Computed values

formula	functional	shortest distance to an Ir atom at the transition state of the lowest-barrier hop [angstrom]	adatom z coordinate at the saddle point of the easiest hop, with the clean surface's topmost atom at z = 0 [angstrom]	Bader charge at the transition state of the lowest-barrier hop [e]	magnitude of the Hirshfeld atomic spin population N↑ − N↓ of the adatom at the easiest hop's saddle point [μ_B]
isolated Zr adatom on Ir(111)	r2SCAN+rVV10	2.42	1.97	1.48	0.00